* otherwise H-covered Si(110), band of the twist of SiH2 bonded to two Si (mixed with the rock of SiH3 bonded to Si; one mode per cell) at the reacting site before the step Si2H5* → SiH* + SiH4(g) (at two bonded surface atoms (Si-Si2H5 and Si-H)), 1.3 nm² cell: PBEsol (remark: not checked against measurements; rough, from few k-points) integrated IR absorption intensity per cell, summed over both in-plane polarisations 28 km/mol
* a-In-Ga-O (cation ratio In:Ga = 2:1), Ga atom (bonded to 4 O; 3.10 Å from the defect) at an O vacancy holding one H (charge +1; as H on metal; the missing O was bonded to 2 In and 1 Ga; nearest metals In at 1.9 Å, In at 2.1 Å, Ga at 2.6 Å, Ga at 3.1 Å and Ga at 3.3 Å): HSE06 on r2SCAN geometries (remark: such values missed their lab check; a learned potential made the glass) quadrupole interaction constant C_Q of the ⁷¹Ga nucleus 21.6 MHz
* P on the Sc site at the Σ11 (113)[1-10] symmetric tilt grain boundary in L1_2 Al3Sc, 1 solute atom per 1.11 nm²: r2SCAN (remark: not checked against measurements; the solute relaxes over 1 Å off that site) E_seg at the most stable segregation site, relative to a substitutional site in bulk Al3Sc (negative if bound) -1.54 eV
* AlCl2 on Rh(111): rev-vdW-DF2 (remark: some starts fell apart, so it may be short-lived) closest Al(ads)–Rh(surf) contact 2.46 angstrom, closest Cl(ads)–Rh(surf) contact 2.46 angstrom, longest Al–Cl bond in the adsorbed species 2.26 angstrom
* Cr + Tl system (two neutral atoms in free space), μ < 0 if Tl is δ−, lowest-energy electronic solution found: scalar-relativistic r2SCAN dipole moment function μ(R) at R = 2.2 Å -1.33 D, dipole moment function μ(R) at R = 2.4 Å -0.09 D, dipole moment function μ(R) at R = 2.6 Å -0.27 D
* wurtzite AlN with B on 4.17% of the cation sites, (0001) film at +1% biaxial strain, one quasi-random Al46B2N48 cell, single domain: PBEsol (remark: not checked against measurements) 33 component of the piezoelectric stress tensor e 1.77 C m⁻², 31 component of the piezoelectric stress tensor e -0.57 C m⁻², 15 component of the piezoelectric stress tensor e -0.24 C m⁻², e31,f -1.14 C m⁻²
* B19 Mg0.5Cd0.5, lattice parameters b < a < c: PBEsol unit-cell parameter a 4.941 angstrom, b-axis lattice constant 3.197 angstrom, c-axis length 5.194 angstrom [measured: a = 5 Å (oP4, on the paper's own axes)]
* gas-phase dissociative ionization e⁻ + EtOH → OEt⁺ (rearranged) + H + 2 e⁻, parent molecule: ethanol: ωB97M-V//ωB97X-D3(BJ) reaction threshold energy from thermochemistry at 0 K 10.60 eV
* gas-phase ion-pair dissociation e⁻ + SiFClBr → SiClBr⁺ + F⁻ + e⁻: CCSD(T)//ωB97X-D3(BJ) (remark: not checked against measurements) reaction threshold energy from thermochemistry at 0 K 10.72 eV
* BHCl2 on Mo(321): RPBE//rev-vdW-DF2 (remark: the same calculation in rev-vdW-DF2 missed its lab check; some starts fell apart, so it may be short-lived) adsorption energy (negative values indicate binding) -1.42 eV, E_form (ref. HCl(g), BH3(g), H2(g)) -3.03 eV
* 4H-CSi [P6_3mc], Ir interstitial defect (Ir(i)), most stable configuration of each charge state: HSE06 (remark: not checked against measurements) thermodynamic transition level ε(+1/0) relative to the valence band maximum at a hydrostatic volumetric strain of -1.5% 1.820 eV, thermodynamic transition level ε(+1/0) relative to the valence band maximum at a hydrostatic volumetric strain of +1.5% 1.809 eV, Fermi level above EV at which the stable charge state changes between +1 and 0, with +2% biaxial strain in the (001) plane 1.567 eV, (+1/0) charge transition level above the VBM at -1% strain under uniaxial stress along [100], most favorable defect orientation 1.734 eV, (+1/0) charge transition level above the VBM at +1% strain under uniaxial stress along [100], most favorable defect orientation 1.720 eV
* a-Ga-Zn-O (cation ratio Ga:Zn = 5:1), Ga atom (bonded to 4 O; 3.96 Å from the defect) at an O vacancy (charge 0; the missing O was bonded to 2 Ga and 2 Zn; nearest metals Zn at 1.6 Å, Ga at 1.6 Å, Zn at 2.2 Å, Ga at 2.3 Å and Ga at 3.2 Å): r2SCAN (remark: such values missed their lab check; a learned potential made the glass) quadrupole interaction constant C_Q of the ⁷¹Ga nucleus 9.9 MHz, quadrupolar asymmetry parameter ηQ 0.56
* a-Si3N4 surface bearing 4.3 NH2 groups and 4.3 NH groups per nm², (cyclopentadienyl)tris(dimethylamido)hafnium adsorbed, A = 1.16 nm² per cell: rev-vdW-DF2//r2SCAN+rVV10 (remark: not checked against measurements; a lower, reacted state exists; one patch of a glass that a learned potential made; the slab has a lower form) energy of molecular adsorption, with negative values meaning bound -0.96 eV
* the reaction (CH3)3CN* → CH3C(CH2)(CH3)N* + H* on Al-terminated Al3Ta(110): optB88-vdW//rev-vdW-DF2 (remark: the same calculation in rev-vdW-DF2 missed its lab check) activation barrier relative to the adsorbed reactant 1.96 eV
* Langmuir–Hinshelwood step HI* + O* → OH* + I* on Ni/Si-terminated NiSi(111): harmonic transition-state theory on rev-vdW-DF2 (remark: this method missed its lab check on barriers) base-10 logarithm of the per-site forward rate constant in s⁻¹ at 200 °C and unit coverages 11.2, base-10 logarithm of the per-site forward rate constant in s⁻¹ at 300 °C and unit coverages 11.3, base-10 logarithm of the per-site forward rate constant in s⁻¹ at 400 °C and unit coverages 11.3, log10 of the backward rate constant in site⁻¹ s⁻¹ at 300 °C and unit coverages 0.0
* reaction SiH2SiH2* → 2 SiH2* on Si-terminated MnP-type RhSi(011) (axes b < a < c): harmonic transition-state theory on RPBE//rev-vdW-DF2 log10 kf(200 °C) in s⁻¹ 7.8, log10 kf(300 °C) in s⁻¹ 8.8, log10 kf(400 °C) in s⁻¹ 9.5, log10 of the backward rate constant in site⁻¹ s⁻¹ at 300 °C and unit coverages 6.4
* an isolated pair of neutral P and Sn atoms, lowest electronic state found, head-on collision, by centre-of-mass energy: scalar-relativistic PBE0 (remark: not checked against measurements) r_min(E = 1 eV) 1.791 angstrom, r_min(E = 3 eV) 1.713 angstrom, r_min(E = 10 eV) 1.551 angstrom, r_min(E = 30 eV) 1.326 angstrom, r_min(E = 100 eV) 1.037 angstrom, r_min(E = 300 eV) 0.800 angstrom
* cubic Y2O3 [Ia-3], Ge on Y's site next to a vacancy of Y, in the lowest form on its migration path: PBEsol (remark: a rival form or path lies close; not checked against measurements) lowest eigenvalue of the elastic dipole tensor in charge state -2, with the Fermi level at the VBM (positive for lattice expansion) -6.5 eV, intermediate principal value of the elastic dipole tensor (positive = expansive) for charge state -2, Fermi level at the VBM -3.1 eV, P_max(q = -2, EF = E_VBM), largest eigenvalue of the elastic dipole tensor (positive = expansion) 0.6 eV
* cubic Al2Pt(111) slab [Fm-3m], outer planes as cut: Pt/Al/Al/Pt at depths of 0.0/0.9/2.6/3.4 Å: RPBE//rev-vdW-DF2 (remark: not checked against measurements) E_surf (at mid-range chemical potentials) 1.86 J m-2
* GaP, Co incorporated on the Ga sublattice (CoGa), q = -1, S = 3/2, without phonon–carrier scattering, n_def = 1×10²⁰ cm⁻³: PBEsol (partly with r2SCAN force constants) + T-matrix and Boltzmann transport (remark: the same calculation in r2SCAN missed its lab check on dopants that give free carriers; the defect's scattering is probably a little low; leaves out scattering by the defect's spin or reorientation; the change in the bonds probably reaches beyond the atoms calculated) mode-averaged phonon-defect scattering rate at 0.5 THz with only the interatomic force constants (IFCs) perturbed 0.0020 ns⁻¹, mode-averaged phonon-defect scattering rate at 1 THz with only the interatomic force constants (IFCs) perturbed 0.037 ns⁻¹, mode-averaged phonon-defect scattering rate at 1.5 THz with only the interatomic force constants (IFCs) perturbed 0.24 ns⁻¹, mode-averaged phonon-defect scattering rate at 2 THz with only the interatomic force constants (IFCs) perturbed 1.4 ns⁻¹, mode-averaged phonon-defect scattering rate at 3 THz with only the interatomic force constants (IFCs) perturbed 25 ns⁻¹
* a-In-Ga-O (cation ratio In:Ga = 1:5), Ga atom (neighbours O at 1.89, 1.90, 1.93 and 2.20 Å; H at 1.55 Å; nearest metal Ga at 2.69 Å; 1.55 Å from the defect) at an O vacancy holding one H (charge -1; as H on metal; the missing O was bonded to 3 Ga; nearest metals Ga at 2.1 Å, Ga at 2.2 Å, Ga at 2.3 Å, Ga at 3.1 Å and Ga at 3.7 Å): r2SCAN (remark: not checked against measurements; a learned potential made the glass; metals trap two of the electrons, and in HSE06 such forms are almost never as stable as charge +1; includes a lasting rearrangement of the glass; without the cell's charged background, about 0.2 eV higher per unit of positive charge; with the core hole its sign may differ) Ga 1s BE shift (initial state only) vs. mean Ga BE of the defect-free film 0.01 eV, defect-induced initial-state shift in the Ga 1s binding energy of the same atom -0.04 eV
* Mo–O bond scission on electron attachment to gas-phase MoO giving Mo⁻ and neutral O: r2SCAN-D4//ωB97X-D3(BJ) (remark: not checked against measurements) reaction threshold energy from thermochemistry at 0 K 5.01 eV
* gas-phase reaction e + TiF(NH3) → Ti(NH3) + F⁺ + 2e: PBE0-D3(BJ)//ωB97X-D3(BJ) (remark: not checked against measurements; a ground state's spin is unsure) reaction threshold energy from thermochemistry at 0 K 23.67 eV
* (101) surface of α-cristobalite SiO2 with a single-silanol density of 4.9 nm⁻², O atom (in C2H7HfO3; bonded to H and Hf; accepting an H bond from O) of the adsorbed product of the step O-Hf(OMe)3* + H2O → O-Hf(OH)(OMe)2* + MeOH (earlier: Hf(OMe)4 monomer binds at O-H and loses OMe as MeOH), coverage 0.61 × 10¹⁴ cm⁻²: r2SCAN ΔSCF on r2SCAN+rVV10 geometries (remark: not checked against measurements; the product may have lower forms) O 1s binding energy shift relative to O bonded to 2 H in gas-phase H2O -2.22 eV, initial-state O 1s chemical shift referenced to O bonded to 2 H atoms in the free H2O molecule 0.29 eV, electronic relaxation part of the oxygen 1s XPS shift, referenced to O attached to 2 H in H2O vapour -2.51 eV